First-principles data

DD-r2SCAN predicts that interstitial Al in wurtzite AlN (P63mc) (net spin 0 μB at charge +1 and 1 μB at charge 0) has a transition level above valence band (+1/0) of 5.60 eV and a transition level below conduction band (+1/0) of 1.05 eV.
DD-r2SCAN gives substitutional As on the Si site complexed with a vacant Si site in 4H-SiC (minimum-energy configuration at every charge state) (remark: its two charges lie on unlike sites or axes; not checked against measurements) a transition level above valence band (-2/-3) of 3.02 eV, a pressure coefficient of the transition level's height above the valence band (-2/-3) of 9 meV/GPa and a pressure coefficient of the transition level's depth below the conduction band (-2/-3) of -6 meV/GPa.
DFT (r2SCAN) gives substitutional Si on the Al site in theta-Al₂O₃ (Al sublattice position coordinated by 4 O atoms, mean separation 1.77 Å, total spin magnetization 1 μB (charge state 0), 0 μB (charge state -1)) (remark: one charge is never the lowest (negative U); this method missed its lab check) a transition level above valence band (0/-1) of 5.39 eV and a transition level below conduction band (0/-1) of 0.18 eV.